Calculated properties

Calculations on an O atom (bonded to 2 In, 1 Ga and 1 Zn; 3.40 Å from the defect) at an O vacancy (charge 0; the missing O was bonded to 2 In and 1 Ga; nearest metals Ga at 1.9 Å, In at 1.9 Å, In at 2.4 Å, Zn at 3.3 Å and Zn at 3.4 Å) in low-density amorphous structure of InGaZnO4 at 4.75 grams per cubic centimetre with r2SCAN (remark: not checked against measurements; a learned potential made the glass; the structure isn't a minimum in HSE06; with the core hole its sign may differ) yield an O 1s binding energy shift in the initial-state approximation, relative to the O mean in the pristine film of 0.75 eV and an O 1s BE shift (initial state only, same atom, defective minus pristine) of 0.14 eV.